DFT results

r²SCAN gives Ag at the Σ13 (431)[-111] symmetric tilt grain boundary in bcc Mo (0.99 solute atoms per nm²) (remark: this method missed its lab check) a most negative segregation energy among the sites, from the most stable site in bulk Mo (negative = attractive) of -0.73 eV.